Ca2MgPt4Ge3 (P-4m2, #115); r²SCAN; reflectance (450 nm): 41 %; reflectance (550 nm): 55 %; reflectance (633 nm): 62 %; reflectance (650 nm): 62 %
Ba4CePu3O12 (Im-3m, #229); r2SCAN shifted to the HSE06 gap; refractive index at long wavelengths: 2.02; electronic permittivity: 4.09; refractive index at 589 nm: 2.07; Abbe number: 27; onset of direct absorption at 1 per μm: 3.70 eV; calculated onset above band gap: 0.60 eV